Simulation summary

At the r2SCAN + one-dimensional multiphonon theory with HSE06 coupling level, a Li_Hf center in monoclinic hafnium dioxide [P2_1/c, monoclinic] (total magnetic moment 1 μB for q = 0 and 0 μB for q = -1) (remark: the host also self-traps holes; from an extrapolated curve; near or past the s-wave limit, so it only shows fast capture; such values missed their lab check badly, and real capture can be far faster) shows a direct non-radiative multiphonon capture cross-section for holes at 300 K, defect initially in charge state -1 of 4.1e-13 cm².

At the r2SCAN + one-dimensional multiphonon theory with HSE06 coupling level, a Te_O center in monoclinic zirconium oxide [P2_1/c, monoclinic] (oxygen site having 4 zirconium neighbours, mean distance 2.21 Å, excess of spin-up over spin-down worth 0 μB at charge +4 and 1 μB at charge +3) (remark: it has rearranged away from the named sites; one charge is never the lowest (negative U); from an extrapolated curve; other routes probably dominate; such values missed their lab check badly, and real capture can be far faster) shows a direct nonradiative multiphonon electron capture cross section at T = 300 K, initial charge state +4 of 9.3e-15 cm².

According to HSE06 + one-dimensional multiphonon theory, a Si_C center in 4H-carborundum (C_k site, net magnetic moment 1 μB when the charge is +1 and 0 μB when it is 0) (remark: near or past the s-wave limit, so it only shows fast capture; such values missed their lab check badly, and real capture can be far faster) has a direct non-radiative multiphonon capture cross-section for holes at 300 K, defect initially in charge state 0 of 3.8e-14 cm², a direct non-radiative multiphonon capture cross-section for holes at 150 K, defect initially in charge state 0 of 5.6e-14 cm², a direct non-radiative multiphonon capture cross-section for holes at 450 K, defect initially in charge state 0 of 3e-14 cm², a hole trapping coefficient at 300 K via direct multiphonon emission, trap charge state 0 prior to capture of 3.5e-07 cm³/s and a local Arrhenius activation energy of the cross-section for capturing a hole at charge 0, near 300 K of -0.02 eV.

According to HSE06 + one-dimensional multiphonon theory, Mg on Si's site in beta-Si3N4 [P63/m] (net spin 2 μB at charge 0 and 1 μB at charge -1) (remark: from an extrapolated curve; near or past the s-wave limit, so it only shows fast capture; such values missed their lab check badly, and real capture can be far faster) has a direct non-radiative multiphonon capture cross-section for holes at 300 K, defect initially in charge state -1 of 4.3e-12 cm², a direct non-radiative multiphonon capture cross-section for holes at 150 K, defect initially in charge state -1 of 8.7e-12 cm², a direct non-radiative multiphonon capture cross-section for holes at 450 K, defect initially in charge state -1 of 2.7e-12 cm², a hole trapping coefficient at 300 K via direct multiphonon emission, trap charge state -1 prior to capture of 4.9e-05 cm³/s and a local Arrhenius activation energy of the cross-section for capturing a hole at charge -1, near 300 K of -0.03 eV.